ZnInGaS4 (I-4) was studied in GGA-PBEsol, where its K$_{0}$ equals 43 GPa.

Within optB88-vdW, Ti$_{3}$AlC (Pm$\bar{3}$m) (remark: without LO-TO splitting) is found to have an ω$_{max}$(Γ) of 685 cm⁻¹.

Zr2Ru3In (P4/mmm) was studied in LDA, where its density of electronic states g(E) within roughly 0.2 eV on either side of the Fermi level equals 0.414 states/eV per atom.

Within GGA-PBEsol, CsBe$_{4}$As$_{3}$ (P4/mmm) (remark: doubtful) is found to have a static k value of 15.8.

Within r²SCAN, ordered Sn$_{0.2}$Si$_{0.8}$ (C2/m) is found to have a polycrystalline shear wave velocity of 4.085 km/s and an elastic Debye temperature θ$_{D}$ of 475.6 K.

InBiTe$_{2}$ (R$\bar{3}$m) was studied in rev-vdW-DF2, where its cell volume per atom equals 34.7 Å³/atom.

Within r²SCAN+rVV10, Sc$_{4}$TiVNi$_{6}$ (C2/m) (constrained to the Sc$_{4}$TiVPd$_{6}$ lattice) is found to have a density of electronic states g(E) within roughly 0.4 eV on either side of the Fermi level of 0.899 states/eV per atom.

Within r²SCAN, K$_{2}$HfH$_{6}$ (P$\bar{6}$2m) ((0001) in-plane biaxial strain of +0.5%) is found to have a cell parameter a of 6.349 Å, a unit-cell edge length c of 3.254 Å, a volumetric mass density of 3.840 g cm⁻³, a mean nearest-neighbor separation of 2.142 Å, a minimum distance from K to its nearest neighbors of 2.658 Å and a first-shell K bond distance (max.) of 2.739 Å.

ScZrO (P4/nmm) was studied in r²SCAN, where its ρ(300 K) equals 76.4 uOhm cm.

Within r²SCAN, KAg$_{3}$HfSe$_{4}$ (P$\bar{4}$3m) is found to have a calculated band-gap energy of 1.52 eV.

Within HSE, Cu$_{4}$SnSiS$_{6}$ (Cm) ((001) in-plane biaxial strain of -3.6%) is found to have a first-shell Sn bond distance (max.) of 2.512 Å and a relative change in the (001) interplanar spacing of 2.383 %.

Hf$_{2}$CS (R$\bar{3}$m) was studied in SevenNet-l3i5 (machine-learned potential), where its ΔH$_{f}$ equals -1.33 eV/atom.

Within r²SCAN, C$_{3}$Si$_{5}$ (I$\bar{4}$2m) is found to have a cell volume per atom of 12.4 Å³/atom.

Within WC, MgTiN$_{2}$ (R$\bar{3}$m) ((0001) in-plane biaxial strain of +1%) is found to have a calculated minimum direct band gap of 1.417 eV.

Within r²SCAN, HgBeZn2S2Se2 (P2) is found to have a cell volume per atom of 21.1 Å³/atom.

ordered Sr$_{0.5}$Ca$_{0.5}$O (R$\bar{3}$m) ((11$\bar{2}$0) biaxial strain, ε$_{∥}$ = -4.5%, ε$_{⊥}$ = 0) was studied in r²SCAN, where its energy relative to the unstrained structure equals 57.07 meV atom⁻¹ and its average of the two in-plane principal stresses (tension taken as positive) equals -14.18 GPa.

Within TASK, YSc$_{2}$InN$_{4}$ (Cmmm) ((001) in-plane biaxial strain of -0.5%) is found to have a calculated minimum direct band gap of 1.565 eV.

Rb$_{2}$TeF$_{4}$Br$_{2}$ (I4/mmm) was studied in PBEsol+D3(BJ) (remark: doubtful: it includes the strain energy of another functional's geometry), where its ΔH$_{f}$ equals -2.07 eV/atom.

Within GGA-PBEsol, La$_{2}$Rh$_{3}$Ni (R$\bar{3}$m) is found to have a single-crystal elastic constant C33 of 229.3 GPa, a single-crystal elastic constant C44 of 35.16 GPa, a Drude plasma energy ħω_p averaged over directions of 3.336 eV, a free-carrier plasma energy in the ab plane of 3.395 eV, an unscreened plasma frequency along c of 3.214 eV and a direction-averaged ρλ of 17.41 10⁻¹⁶ Ω m².

Within LDA, TaCr$_{2}$N (Cmmm) (remark: doubtful: it includes the strain energy of another functional's geometry) is found to have a ΔH$_{f}$ of -0.60 eV/atom.

Within r²SCAN, GaB$_{3}$As$_{3}$Bi (P3m1) is found to have a minimum optical phonon frequency ω$_{min}$ at the Γ point (imaginary modes negative) of 59.04 cm⁻¹.

ordered Cd$_{0.75}$Zn$_{0.25}$Se (R3m) (under an applied pressure of 2 GPa) was studied in Stillinger-Weber (force field), where its cell volume per atom equals 25.5 Å³/atom.

Within r²SCAN+rVV10, NiSe$_{6}$Br$_{2}$ (P$\bar{1}$) is found to have a minimum optical phonon frequency ω$_{min}$ at the Γ point (imaginary modes negative) of 53.38 cm⁻¹.

Within PET-MAD-S 1.6 (machine-learned potential), ordered Si$_{1.5}$Ge$_{0.5}$C (I$\bar{4}$m2) ((100) in-plane biaxial strain of -1.5%) is found to have an energy relative to the unstrained structure of 5.879 meV atom⁻¹ and an average of the two in-plane principal stresses (tension taken as positive) of -4.878 GPa.